Computed values

[WC] Tl5Br3I2 (space group #12): calculated energy gap = 1.91 eV